Co2GeS4 [Fd-3m] was studied in r2SCAN, where its perceptual lightness L* equals 67, its a* value equals 4, its b* equals 8 and its CIELAB chroma equals 9.
tetragonal HfTi$_2$SnC [P4/mmm, no. 123] was studied in r2SCAN, where its perceptual lightness L* equals 75, its a* value equals -4, its b* equals 5 and its CIELAB chroma equals 7.
Within r2SCAN, Sc5NS4 [I4/m] is found to have a perceptual lightness L* of 65, an a* value of 8, a b* of 39 and a CIELAB chroma of 40.
monoclinic Cu$_5$Zn$_7$ [C2/m, no. 12] was studied in r2SCAN, where its perceptual lightness L* equals 83, its a* value equals 8, its b* equals 2 and its CIELAB chroma equals 8.
cubic LaRh$_4$Sn [F-43m, no. 216] was studied in r2SCAN, where its perceptual lightness L* equals 85, its a* value equals 2, its b* equals 8 and its CIELAB chroma equals 9.
Within r2SCAN, tetragonal YPdAl$_6$ [P4/mmm, no. 123] is found to have a perceptual lightness L* of 81, an a* value of 1, a b* of -1 and a CIELAB chroma of 2.
CaCu2Zn10 [Fmmm] was studied in r2SCAN, where its perceptual lightness L* equals 87, its a* value equals 1, its b* equals 2 and its CIELAB chroma equals 2.
tetragonal Hf$_2$Mo [I4/mmm, no. 139] was studied in r2SCAN, where its perceptual lightness L* equals 72, its a* value equals 3, its b* equals -3 and its CIELAB chroma equals 4.
MoFeRhPt [I-4m2] was studied in r2SCAN, where its perceptual lightness L* equals 83, its a* value equals 0.00, its b* equals 0.00 and its CIELAB chroma equals 1.
tetragonal BaInGeF [P4/nmm, no. 129] was studied in r2SCAN+rVV10, where its perceptual lightness L* equals 76, its a* value equals -3, its b* equals 5 and its CIELAB chroma equals 6.
Within r2SCAN, tetragonal Sc$_2$Rh$_5$InGe$_2$ [P4/mbm, no. 127] is found to have a perceptual lightness L* of 78, an a* value of 2, a b* of 6 and a CIELAB chroma of 7.
tetragonal SmRe$_4$Si$_2$ [P4$_2$/mnm, no. 136] was studied in r2SCAN, where its perceptual lightness L* equals 76, its a* value equals 0.00, its b* equals -4 and its CIELAB chroma equals 4.
Within r2SCAN, monoclinic Zr$_8$C$_2$N [C2/m, no. 12] is found to have a perceptual lightness L* of 75, an a* value of 0.00, a b* of 2 and a CIELAB chroma of 2.
Within r2SCAN, tetragonal Mg$_5$In$_2$Ga [I4/mmm, no. 139] is found to have a perceptual lightness L* of 93, an a* value of 0.00, a b* of 0.00 and a CIELAB chroma of 0.00.
orthorhombic Rb$_2$PtI$_5$ [Cmmm, no. 65] was studied in r2SCAN+rVV10, where its perceptual lightness L* equals 52, its a* value equals 0.00, its b* equals 20 and its CIELAB chroma equals 20.
SrAu2Zn6 [P4/mmm] was studied in r2SCAN, where its perceptual lightness L* equals 90, its a* value equals -4, its b* equals -1 and its CIELAB chroma equals 4.